Simulation summary

La$_3$ZnCd (Cmcm) by DFT (r2SCAN) -> theoretical band gap 0.00 eV
Ta$_3$Nb$_2$ (I4/mmm) by hybrid DFT (HSE06) -> theoretical band gap 0.00 eV